Simulation summary

r²SCAN+U gives K2NaFeF6 (Fm-3m) a maximum atomic magnetic moment μ_max of 4.09 μB, a volume magnetization μ0M of 0.00 T and an E(lowest non-FM order) − E(FM) of -0.7 meV per magnetic atom. PBE predicts that CdMnO3 (Pnma) has a maximum atomic magnetic moment μ_max of 2.35 μB, a volume magnetization μ0M of 0.00 T and an E(lowest non-FM order) − E(FM) of -34 meV per magnetic atom. r²SCAN+U gives Li₂Co₃TeO₈ (C2/m) a maximum atomic magnetic moment μ_max of 2.58 μB, a volume magnetization μ0M of 0.24 T and an E(lowest non-FM order) − E(FM) of 6 meV per magnetic atom. r²SCAN+U gives MnCrO4 (Imma) (remark: the magnetic order is undecided) a maximum atomic magnetic moment μ_max of 2.73 μB, a volume magnetization μ0M of 0.87 T, a magnitude of the spin polarisation of the Fermi-level density of states of 100 % and an E(lowest non-FM order) − E(FM) of 3.6 meV per magnetic atom. In the lab, Mn0.5Cr0.5O2 (alloy, orthorhombically distorted rutile, CaCl2 type, Pnnm) shows a saturation moment per atom of 0.107 μB.